First-principles data

formula & system & method & remark & thermochemical threshold energy at 0 K [eV] \\
\hline
the gas-phase dissociative ionization e⁻ + SnH2(OH)2 → SnH2(OH)⁺ + OH + 2 e⁻ & - & CCSD(T)//ωB97X-D3(BJ) & not checked against measurements & 11.50 \\
Br⁺ fragment ion production via e⁻ + CF$_{2}$Br$_{2}$ → CF$_{2}$Br + Br⁺ + 2e⁻ in the gas phase & - & r2SCAN-D4//ωB97X-D3(BJ) & - & 14.45 \\
the gas-phase ion-pair formation e⁻ + Al(NEtMe)3 → Al(NEtMe)2⁻ + NEtMe⁺ (rearranged) + e⁻ & - & ωB97M-V//ωB97X-D3(BJ) & not checked against measurements & 7.92 \\
gas-phase dissociative electron attachment e⁻ + MoCl4(PMe3) → MoCl3(PMe3)⁻ + Cl & - & ωB97M-V//ωB97X-D3(BJ) & not checked against measurements & 1.04 \\
gas-phase dissociative ionization e⁻ + SiF(OMe) → Si(OMe) + F⁺ + 2 e⁻ & - & PBE0-D3(BJ)//ωB97X-D3(BJ) & not checked against measurements & 23.73 \\
the gas-phase dissociative ionization e⁻ + MoCp2(OMe)2 → MoCp2(OMe)⁺ + OCH3 + 2 e⁻ & - & r2SCAN-D4//ωB97X-D3(BJ) & not checked against measurements & 7.86 \\
polar dissociation of an isolated SiFClBr$_{2}$ molecule to SiFBr$_{2}$⁺ and Cl⁻ by electron impact & - & PBE0-D3(BJ)//ωB97X-D3(BJ) & not checked against measurements & 9.05 \\
gas-phase dissociative electron attachment e⁻ + guan → (CH3)2CHNC(N(CH3)2)NC(CH3)2 + H⁻ & parent molecule: the neutral radical of the N,N'-diisopropyl-2-dimethylamidoguanidinato ligand & ωB97M-V//ωB97X-D3(BJ) & not checked against measurements & 0.34 \\
the gas-phase dissociative electron attachment e⁻ + CoO(OH) → CoO + OH⁻ & - & B2GP-PLYP-D3(BJ)//ωB97X-D3(BJ) & not checked against measurements; spin-contaminated & 2.83 \\
gas-phase dissociative ionization e⁻ + SiMe3(OCH2CF3) → SiMe3⁺ + OCH2CF3 + 2 e⁻ & - & r2SCAN-D4//ωB97X-D3(BJ) & not checked against measurements & 11.12 \\
process e⁻ + RuO(OH)$_{2}$ → RuO(OH)⁻ + OH (DEA, gas phase) & - & B2GP-PLYP-D3(BJ)//ωB97X-D3(BJ) & not checked against measurements; a ground state's spin is unsure & 1.74 \\
gas-phase dissociative ionization e⁻ + CF2=CFCH=CH2 → CH2CHCCF2 + F⁺ + 2 e⁻ & parent molecule: 1,1,2-trifluoro-1,3-butadiene & r2SCAN-D4//ωB97X-D3(BJ) & - & 22.18 \\
the gas-phase dissociative electron attachment e⁻ + GeMeF2 → GeMeF⁻ + F & - & PBE0-D3(BJ)//ωB97X-D3(BJ) & not checked against measurements & 3.16 \\
electron-induced gas-phase heterolytic cleavage of InCl$_{2}$(OSiH$_{3}$) to InCl$_{2}$⁻ and SiH$_{3}$O⁺ with rearrangement of the cation & - & r2SCAN-D4//ωB97X-D3(BJ) & not checked against measurements & 6.62 \\
gas-phase dissociative electron attachment e⁻ + TaMeCl2 → TaCl2 + CH3⁻ & - & ωB97M-V//ωB97X-D3(BJ) & not checked against measurements; a ground state's spin is unsure & 3.06 \\
the gas-phase dissociative ionization e⁻ + CF3OCHF2 → CF3OCHF + F⁺ + 2 e⁻ & parent molecule: difluoromethyl trifluoromethyl ether & r2SCAN-D4//ωB97X-D3(BJ) & - & 22.64 \\